Simulation summary

formula & symmetry & system & method & remark & result \\
\hline
Co2FeB & - & (010) surface slab, about 10 Å thick, with manganese in place of the outermost cobalt & HSEsol & - & magnetic moment per atom 1.97 μB/atom \\
InGa4AlAs6 & Pm & - & r²SCAN & - & a-axis lattice constant 7.038 Å; b-axis length 4.059 Å; unit-cell edge length c 9.946 Å \\
RuWHfC & P-6m2, #187 & neutral hydrogen in an interstitial position (H_i), 32-atom cell, μi = μi(pure element) & r2SCAN+rVV10 & doubtful: it includes the strain energy of another functional's geometry & E_f -0.50 eV \\
Ag2KRbTe2 & P-3m1, #164 & (11-20) slab, 9.5 Å thick film & MACE-MPA-0 (machine-learned potential) & - & surface energy γ 0.29 J/m2 \\
InZn5Zr6 & Immm, #71 & (001) slab, 13.1 Å thick film & GGA-PBEsol & - & DOS near EF (about ±0.2 eV) 0.931 states/eV per atom \\
NiY6Si2 & P-62m, #189 & - & r²SCAN & - & a-axis lattice constant 7.814 Å; unit-cell edge length c 4.221 Å; D_calc 4.823 g cm⁻³; nearest-neighbor distance averaged over all atoms 3.001 Å; mean bond length at the Si site for 9-fold coordination 3.104 Å \\
Al6P2As3Sb & Pmm2, #25 & - & r²SCAN & - & transverse elastic wave velocity in the polycrystal 3.614 km/s; Debye temperature ΘD from the average sound velocity 420.2 K \\
Ni5Cr & P-62m, #189 & (10-10) slab, 11.0 Å thick film & GGA-PBEsol & - & DOS near EF (about ±0.2 eV) 1.514 states/eV per atom; spin polarization near EF 8.49 %; maximum local spin moment 1.100 μB \\
Pt5In3 & Pbam & - & GGA-PBEsol & - & mean atomic volume 16.6 Å³ per atom \\
Pd5Ti3 & P4/mmm, #123 & - & OFR2 & - & DOS near EF (about ±0.4 eV) 0.733 states/eV per atom \\
CuNiSr2P2 & P-6m2, #187 & - & PET-OMat-S (machine-learned potential) & - & K0 69 GPa \\
NiRuSc2 & P4/mmm, #123 & - & r2SCAN+SOC & - & DOS near EF (about ±0.4 eV) 0.405 states/eV per atom \\
CuClI & C2/m, #12 & nanosheet, 2-layer stack & r2SCAN+rVV10 & - & DOS near EF (about ±0.2 eV) 0.625 states/eV per atom \\
ZrPbO3 & R-3, #148 & - & HSE & doubtful: it relaxed to a cell whose proportions differ from the given one's by over 8% & hole conductivity effective mass (directional harmonic mean) 0.676 m₀ \\
K2NiF4-type ZrBa2O4 & - & tin substituting for zirconium (Sn_Zr), 1 in every 5 substituted & MACE-MPA-0+D3(BJ) (machine-learned potential) & - & ΔE_sub 4.64 eV \\
Zn3RhCa2 & P63/mmc, #194 & (10-10) slab, 4.6 Å thick film & r²SCAN & - & nearest-neighbor distance averaged over all atoms 2.721 Å; z_max − z_min of the slab's atomic positions 3.307 Å; shortest nearest-neighbor distance 2.488 Å \\
Nb3Si2 & P4/mbm & (101) surface, 7.7 Å film & HSE & - & WF 3.78 eV \\
MgMnIn4S8 & R3m & - & optB86b-vdW & not the ground state & DOS near EF (about ±0.4 eV) 0.117 states/eV per atom; spin polarization near EF 74.41 %; maximum local spin moment 4.191 μB \\
SnTi17 & P6/mmm, #191 & dopants on nearby sites & r²SCAN & - & DOS near EF (about ±0.4 eV) 1.008 states/eV per atom; energy of the pair relative to the two isolated defects 0.682 eV \\
BeCdSe2 & Pmc21 & (010) surface, 20.9 Å film & HSE & - & calculated VBM–CBM gap 2.60 eV \\
SrRuGa & P4/nmm & - & MACE-MPA-0 (machine-learned potential) & - & K0 24 GPa \\
ZnCdBa2O2S2 & P3m1, #156 & (11-20) slab, 10.2 Å thick film & r²SCAN & - & electron affinity 1.90 eV \\
Zn2CoMn & P4mm, #99 & copper substituting for zinc (Cu_Zn) (next to 4 Co and 8 Zn), 1 in every 16 substituted & r²SCAN & - & a-axis lattice constant 3.716 Å; unit-cell edge length c 7.471 Å; average distance from the dopant site to its 12 nearest neighbors 2.615 Å; change in cell volume per atom -0.376 % \\
BiMoF6 & R-3, #148 & - & PET-OMat-S (machine-learned potential) & doubtful: it relaxed to a cell whose proportions differ from the given one's by over 8% & K0 6 GPa \\
Cr3Mo4 & Cmmm, #65 & lead substituting for molybdenum (Pb_Mo) (14-fold site), 1 in every 16 substituted & OFR2 & doubtful: it includes the strain energy of another functional's geometry & ΔE_sub 1.98 eV \\
MoVPtSe6 & Cm, #8 & - & HSE & doubtful: it includes the strain energy of another functional's geometry & E_f -0.58 eV/atom \\
AlGeP & P3m1 & (11-20) surface, 3.9 Å film & HSEsol & - & ionization potential (IP) 5.62 eV \\
Nb8TaAl3Mo4 & Pm-3m & - & MS1 & - & calculated VBM–CBM gap 0.00 eV \\
Cu16AuAg3Hf4 & P-43m, #215 & - & r²SCAN & - & calculated VBM–CBM gap 0.00 eV \\
In8P3As2Sb3 & Cm & C substituting for P (site 1 of 3), 1 in 9 & GGA-PBEsol & doubtful & ΔE_sub 3.02 eV \\
BaGe7P12 & R-3, #148 & - & GGA-PBEsol & doubtful & static εr 18.6 \\
Ni4PdCoPt2Si4 & I4mm, #107 & - & DFT-LDA & - & E_f -0.67 eV/atom \\